{"formula": "Pd on W's site in amorphous W50Si20N30", "case": "mean over sites", "xc": "RPBE on r2SCAN geometries", "remark": "not checked against measurements; a learned potential made the glass; only 2 sites gave a value; sites were chosen for an easy hop of the host's atom", "barrier to hop into a neighbouring W vacancy [eV]": 0.67}
{"formula": "W-site P in amorphous W50Si20N30", "case": "averaged over the different sites", "xc": "RPBE on r2SCAN geometries", "remark": "not checked against measurements; a learned potential made the glass; some hops don't start from their lowest state; sites were chosen for an easy hop of the host's atom", "barrier to hop into a neighbouring W vacancy [eV]": 0.73}
{"formula": "In on W's site in amorphous W39Si23N38", "case": "mean over sites", "xc": "r2SCAN", "remark": "not checked against measurements; a learned potential made the glass; only 2 sites gave a value; sites were chosen for an easy hop of the host's atom", "barrier to hop into a neighbouring W vacancy [eV]": 1.18}
{"formula": "W-site Ga in amorphous W36Si14N50", "case": "averaged over the different sites", "xc": "RPBE on r2SCAN geometries", "remark": "not checked against measurements; a learned potential made the glass; the glass settled further at some sites; sites were chosen for an easy hop of the host's atom", "barrier to hop into a neighbouring W vacancy [eV]": 0.46}
{"formula": "amorphous W4N with one W atom replaced by V", "case": "averaged over the different sites", "xc": "RPBE on r2SCAN geometries", "remark": "not checked against measurements; a learned potential made the glass; sites were chosen for an easy hop of the host's atom", "barrier to hop into a neighbouring W vacancy [eV]": 0.62}
{"formula": "W-site Ge in amorphous W36Si14N50", "case": "averaged over the different sites", "xc": "RPBE on r2SCAN geometries", "remark": "not checked against measurements; a learned potential made the glass; some hops end in hardly any well; the glass settled further at some sites; sites were chosen for an easy hop of the host's atom", "barrier to hop into a neighbouring W vacancy [eV]": 0.65}